Simulation summary

[PBE0-D3(BJ)//ωB97X-D3(BJ)] homogeneous gas-phase step Ir(Me-amd)(CO)2 + NH2 ⟶ Ir(CH3NC(CH3)NCH2)(CO)2 + NH3, with Me-amd = N,N'-dimethylacetamidinate, Me-amd: N,N'-dimethylacetamidinate (remark: the same calculation in ωB97M-V missed its lab check on activation energies): activation enthalpy at 298 K (from separated reactants, doublet path) = -30.1 kJ/mol
[DD-PBE0 on HSE06 geometries] wurtzite AlN (P63mc), Co on Al's site, charge 0, spin 2, about Cs symmetry, nucleus: Co with 4 N at 1.93 to 1.96 Å, part of the defect and with the most spin (remark: not checked against measurements): quadrupole coupling eQVzz/h of ⁵⁹Co = 206 MHz
[ωB97X-D3(BJ)] the gas-phase protolysis Ga(C2H5)2F + HF → Ga(C2H5)F2 + C2H6: Ga-C distance (reacting bond in the first reactant) = 1.96 Å, Ga-C Mayer bond order (reacting bond in the first reactant) = 1.03, Hirshfeld charge on the Ga in the first reactant = 0.57 e, H-F distance (reacting bond in the second reactant) = 0.93 Å, H-F Mayer bond order (reacting bond in the second reactant) = 0.97
[rev-vdW-DF2] H-transfer step from adsorbed CH3 to the Rh(100) surface, CH3* → CH2* + H*: C-H distance in the transition state (breaking bond) = 1.66 Å, magnitude of the transition state's imaginary frequency (rigid slab) = 753 cm-1, net Bader charge on the adsorbate in the transition state = -0.17 e, zero-point correction to the forward barrier = -0.10 eV
[r²SCAN+rVV10] low-cristobalite SiO2(101) (single-silanol coverage: 4.9 nm⁻²), band of the O-H stretch of OH bonded to Y (one mode per cell) at the reacting site before the step Y-O-H* + HfCl4 → Y-O-HfCl3* + HCl (earlier: YCp3 binds at O-H and loses Cp as CpH, then H2O replaces the grafted group's Cp with OH, releasing CpH (twice)), 1.6 nm² cell (remark: not checked against measurements; one OH had gained or lost an atom beforehand, which the equation doesn't show; noisy force constants): infrared intensity (per cell, field normal to the surface) = 72 km/mol
[harmonic transition-state theory on RPBE//rev-vdW-DF2] the reaction Ru(cymene)(chd)* → Ru(cyclo[C(CH(CH2)(CH3))CHCHC(CH3)CHCH])(chd)* + H* on Ru(10-15) precovered with 5.9 O per nm², 1.69 nm² cell, chd: 1,3-cyclohexadiene, cymene: p-cymene (remark: the layer rearranges into a higher form than its reference, and a lower one may exist; an adsorbate's ring lies on the surface, and has nearly left its metal; an adsorbed state may be short-lived; it may split as it lands; the search may have missed a lower arrangement of the layer; may be too fast, as any rise to the separated fragments isn't counted; the reactant is unbound in this method, so this means little): log10 of the forward rate constant in s⁻¹ (200 °C) = 5.3, log10 of the forward rate constant in s⁻¹ (300 °C) = 6.5, log10 of the forward rate constant in s⁻¹ (400 °C) = 7.4
[r²SCAN] A-type lanthanum sesquioxide, aluminum-yttrium pair (Al(La)–Y(La)), charge 0 (remark: such values missed their lab check): initial-state O 1s binding-energy shift from the perfect crystal (one atom 4.0 Å from the defect's centre) = 0.03 eV, initial-state O 1s binding-energy shift from the perfect crystal (mean over 2 atoms 4.3 Å from the defect's centre) = -0.30 eV, initial-state O 1s binding-energy shift from the perfect crystal (one atom 5.3 Å from the defect's centre) = -0.29 eV
[r²SCAN] substitutional nitrogen (N_O) with additional hydrogen near the a-Al2O3/a-InGa3Zn2O8 heterointerface, 0.2 Å into the amorphous InGa3Zn2O8 from interface 1 (remark: one site in one model; a nearby site is lower; a lower state of another sort isn't counted; includes a wider rearrangement of the stack; an unsure charge correction; the passivant doesn't stay bonded at the defect; its depth differs with its charge; not checked against measurements): binding energy (positive if bound) relative to interstitial H 5.5 Å into the amorphous InGa3Zn2O8 (Fermi level at the VBM of amorphous InGa3Zn2O8) = 0.03 eV
[RPBE on rescaled r²SCAN geometries] platinum dialuminide (PtAl2) (No. 225), free-standing (110) nanofilm (thickness 0.83 nm), 4 atomic layers, 300 K, current along [1-10] (remark: not checked against measurements): ballistic conductance per width = 7.37 G₀/nm, ballistic conductance per cross-sectional area = 0.676 ×10¹⁵ S/m², ratio to the bulk's ballistic conductance per area = 0.781, ratio to the bulk's conductivity (at the same constant relaxation time) = 0.551
[HSE] theta-aluminum(III) oxide (No. 12), antimony interstitial defect (Sb(i)), in the lowest form on its migration path (remark: not checked against measurements): relaxation volume (charge -1, Fermi level at the valence band top) = 29.8 Å³, relaxation volume (charge -1, Fermi level at the conduction band bottom) = 22.6 Å³
[r²SCAN] rutile titanium(IV) oxide (No. 136), platinum at the titanium position (Pt(Ti)), net spin 1 μB at charge +1 and 0 μB at charge 0 (remark: depends on the cell's size; this method missed its lab check): transition level above valence band (+1/0) = 0.22 eV, transition level below conduction band (+1/0) = 2.00 eV
[r²SCAN+rVV10] clean Co(0001), C atom (bonded to 2 H and 2 C) of intact adsorbed EtCOOH, coverage 1.19 per nm²: shortest bond length C-H = 1.09 Å, longest bond length C-H = 1.10 Å, shortest bond length C-C = 1.49 Å, longest bond length C-C = 1.52 Å, height above the adsorbate-free surface's top heavy atom = 4.0 Å
[r²SCAN+rVV10] hydroxylated (111)-oriented slab of bixbyite In2O3 with 3.4 bridged OH groups per nm², N atom (in C6H18N3Ti; bonded to 2 C and Ti, and to In of the surface; one of 2 alike) of the adsorbed product of the step O-H* + Ti(NMe2)4 → O-Ti(NMe2)3* + HNMe2, coverage 0.56 per nm² (remark: the product may have lower forms): bond length N-C = 1.47 Å, bond length N-Ti = 2.01 Å, bond length N-In (to the surface) = 2.42 Å, height above the adsorbate-free surface's top heavy atom = 1.3 Å
[PBE0-D3(BJ)//ωB97X-D3(BJ)] the gas-phase dissociative ionization e⁻ + Nb(CF3)Cl4 → Nb(CF3)Cl3⁺ (rearranged) + Cl + 2 e⁻ (remark: not checked against measurements): thermochemical threshold energy at 0 K = 11.20 eV
[DD-r²SCAN] carbon (C) (No. 227), beryllium-vacancy pair (Be(C)–Vac(C)), net spin 1 μB at charge -1 and 2 μB at charge -2 (remark: such values missed their lab check): vertical emission energy if radiative (electron capture at charge -1) = 2.70 eV, vertical photoionization energy (electron release from charge -2) = 2.99 eV, vertical emission energy if radiative (hole capture at charge -2) = 2.60 eV, vertical photoionization energy (hole release from charge -1) = 2.88 eV
[r²SCAN] amorphous In-Zn oxide (In:Zn = 1:2), O atom (bonded to 2 In and 2 Zn; 3.35 Å from the defect) at an O vacancy (charge 0; the missing O was bonded to 2 In and 2 Zn; nearest metals Zn at 1.7 Å, In at 2.1 Å, In at 2.1 Å, Zn at 2.7 Å and Zn at 3.3 Å) (remark: not checked against measurements; a learned potential made the glass; it may ionize in a larger cell; with the core hole its sign may differ): initial-state O 1s binding-energy shift (relative to its element's mean in the defect-free film) = 0.03 eV, initial-state O 1s binding-energy shift (relative to the same atom without the defect) = -0.01 eV
[r²SCAN] amorphous phase of In-Ga-Zn-O with 5:1:6 cation stoichiometry, O atom (bonded to 3 In and 1 Ga; 3.88 Å from the defect) at interstitial H (charge -1; as H on metal; nearest metals Zn at 1.6 Å, In at 2.0 Å, Zn at 2.4 Å, Zn at 2.6 Å and Zn at 3.2 Å) (remark: not checked against measurements; a learned potential made the glass; usually not the lowest form at this charge; includes a lasting rearrangement of the glass; without the cell's charged background, about 0.2 eV higher per unit of positive charge; with the core hole its sign may differ): initial-state O 1s binding-energy shift (relative to its element's mean in the defect-free film) = -0.04 eV, initial-state O 1s binding-energy shift (relative to the same atom without the defect) = -0.56 eV
[LAK with a full core hole on r²SCAN geometries] amorphous phase of In-Ga-Zn-O with 2:3:1 cation stoichiometry, O atom (neighbours Ga at 1.85 Å (which has 4 O), Ga at 1.86 Å (4 O), In at 2.13 Å (5 O); 3.92 Å from the defect) at an O vacancy (charge 0; the missing O was bonded to 1 In and 3 Ga; nearest metals In at 1.8 Å, Ga at 2.0 Å, Ga at 2.3 Å, Ga at 2.3 Å and Zn at 3.5 Å), 1 eV broadening, energy scale calibrated to ZnO's measured peak (remark: not checked against measurements; a learned potential made the glass): peak cross-section of the O K-edge absorption (1st of 2 peaks) = 1.04 Mb, peak cross-section of the O K-edge absorption (2nd of 2 peaks) = 1.16 Mb
[r²SCAN+rVV10] shorted capacitor of polar (Pca21) Hf0.5Zr0.5O2 (001) on Ti-ended TiN(111) and under Nb-ended NbN(111), 8 cation planes thick, ordered alloy, rock-salt TiN and rock-salt NbN strained to fit the film, abrupt single-domain model, polarization counted from cubic fluorite, polarized away from the top interface (remark: not checked against measurements; an electrode reconstructed; the film became distorted at an interface): out-of-plane polarization in the film's middle as a share of the bulk's = 89 %
[LAK with a full core hole on r²SCAN geometries] amorphous phase of In-Ga-Zn-O with 1:3:2 cation stoichiometry, O atom (neighbours Ga at 1.93 Å (which has 3 O), Ga at 1.97 Å (4 O), Zn at 2.10 Å (5 O), In at 2.27 Å (5 O); 2.87 Å from the defect) at an O vacancy (charge 0; the missing O was bonded to 2 Ga and 1 Zn; nearest metals Ga at 1.5 Å, Ga at 1.5 Å, Zn at 2.0 Å, Ga at 2.9 Å and Zn at 3.5 Å), 1 eV broadening, energy scale calibrated to ZnO's measured peak (remark: such values missed their lab check; a learned potential made the glass): onset of the O K-edge absorption (where the cross-section reaches 0.25 Mb) = 532.04 eV, centroid of the O K-edge absorption (over 528 to 548 eV) = 538.29 eV, peak energy of the O K-edge absorption (1st of 3 peaks) = 534.9 eV, peak energy of the O K-edge absorption (2nd of 3 peaks) = 536.5 eV, peak energy of the O K-edge absorption (3rd of 3 peaks) = 538.7 eV
[r²SCAN+rVV10] isolated Co adatom on Ta(110) whose top layer contains Ru at a fraction of 1/4 (remark: the added element's arrangement is assumed): distance to the nearest Ru atom (at its lowest site) = 2.42 Å, height above the clean surface's outermost atom (at its lowest site) = 1.56 Å, Bader charge (at its lowest site) = -0.37 e, magnitude of its Hirshfeld spin moment (at its lowest site) = 1.91 μB
[HSE] near-interface V_Si at SiO2/4H-SiC(1-100), 2.1 Å into the 4H-SiC from interface 2, at a site bonded to 4 C (remark: one site in one model): net spin moment (charge state -2) = 2 μB, shortest distance across the vacancy, C-C (charge state -2) = 3.22 Å, largest Hirshfeld spin of one atom, on C (charge state -2) = 0.56 μB
[ωB97M-V/SMD//B3LYP-D4] Si-Si bond cleavage in SiH(SiH3)2-SiH3 (a cluster model of silicon) by HF2⁻ in aqueous solution, 6 further explicit waters, etchant at 1 mol/L, associative path (remark: this method missed its lab check; no saddle was found, so a constrained structure stands in for it): Gibbs energy of the second transition state relative to the separated reactants (Si-Si breaks, 25 °C) = 123.8 kJ/mol
[PBEsol ΔSCF on r²SCAN+rVV10 geometries] hydroxylated wurtzite ZnO(10-10), with 3.0 terminal OH, 3.0 bridging OH and 3.0 H2O per nm², surface O atom (bonded to Zn, and to Ti of the adsorbate; 0.1 Å above the adsorbate-free surface's top heavy atom) beside the adsorbed product of the step O-H* + Ti(OiPr)4 → O-Ti(OiPr)3* + iPrOH, coverage 0.75 per nm² (remark: its lab check passed, but had no case like this; the product may have lower forms): core-level O 1s binding energy (from the vacuum level of the adsorbate-free surface, calibrated to one measured line) = 534.62 eV, core-level O 1s binding-energy shift (relative to the substrate's own line) = -0.43 eV
[PBEsol on r²SCAN+rVV10 geometries] Pca2_1 HfO2(001) ferroelectric capacitor with Si-terminated WSi2(001) electrodes under short-circuit boundary conditions, 8 cation planes thick, tetragonal WSi2 strained to fit the film, abrupt single-domain model, polarization counted from cubic fluorite, polarized from bottom to top, with one O moved from the film's outermost layer into the electrode at the top interface, one per 52 Å², neutral cell (remark: the same calculation in r2SCAN+rVV10 missed its lab check): energy to move that O into the electrode = 4.18 eV
[HSE06 on r²SCAN geometries] gallium monoarsenide (GaAs) (No. 216), Ga vacancy at the Ga core of the 60° perfect dislocation, Burgers vector 1/2⟨110⟩, line along ⟨110⟩, glide plane (111), core structure: glide set, with a 5/7 ring and a single period, one defect per 16.0 Å of line (remark: not checked against measurements): most stable charge state (at the core, Fermi level at mid-gap) = -1 e, most stable charge state (in the bulk, Fermi level at mid-gap) = -2 e, transition level above the bulk valence band (+3/+1, in the bulk) = 0.19 eV, transition level above the bulk valence band (+1/-2, in the bulk) = 0.51 eV, transition level above the bulk valence band (-2/-3, in the bulk) = 0.71 eV
[r²SCAN on HSE06 geometries] hexagonal germanium(IV) oxide, hafnium-phosphorus pair (Hf(Ge)–P(Ge)), charge 0, spin 1/2, about C1 symmetry (remark: this charge is never the stable one): net spin on all the Ge atoms = 0.54 electrons, net spin on all the Hf atoms = 0.01 electrons, net spin on all the O atoms = 0.45 electrons, net spin on all the P atoms = 0.00 electrons
[LAK on r²SCAN geometries] amorphous phase of In-Ga-Zn-O with 1:1:4 cation stoichiometry, O atom (bonded to 2 In, 1 Ga and 1 Zn at 1.84 to 2.17 Å), defect-free, quenched sample 6 (remark: such values missed their lab check; a learned potential made the glass): quadrupole coupling C_Q of ¹⁷O = -2.17 MHz
[r²SCAN] Mg at the coincidence interface of Cu(001) with TiN(001), one solute atom per 0.83 nm², matched at 13:9 surface cells, rotated by 33.7°, TiN strained by 1.5% and 1.5% (remark: not checked against measurements; an idealized interface, with no sites tried inside the TiN): free-surface segregation energy from a substitutional site in bulk Cu (negative if bound) (solute on the Cu fracture surface) = -0.85 eV
[PBE0-D3(BJ)/SMD//B3LYP-D4] aqueous-phase H3O⁺-promoted hydrolysis of the Si–O linkage in a Si(NH2)(OH)2-OSiH3 cluster representing silicon oxynitride, 3 further explicit waters, etchant at 1 mol/L, associative path (remark: this method missed its lab check): Gibbs energy of the third transition state relative to the separated reactants (H transfer, 25 °C) = 8.0 kJ/mol
[LAK on r²SCAN geometries] amorphous phase of In-Ga-Zn-O with 1:2:1 cation stoichiometry, Ga atom (bonded to 5 O at 1.87 to 2.01 Å), defect-free, quenched sample 7 (remark: such values missed their lab check; a learned potential made the glass): quadrupole coupling C_Q of ⁷¹Ga = -23.8 MHz
[r²SCAN on r²SCAN+rVV10 geometries] fluorinated monoclinic HfO2(001) surface with 7.6 bridging F atoms per nm², P atom (bonded to 3 H, and to Hf of the surface) of intact adsorbed PH3, coverage 0.95 per nm² (remark: one of several forms of this termination; the surface is metastable, as it has a lower form): Bader charge of P (ground state) = 1.49 e, Bader charge of P (with the core hole, counting its charge) = 0.30 e, adsorbate's gain of Bader electrons with the core hole (which overstates the charge transfer) = 0.19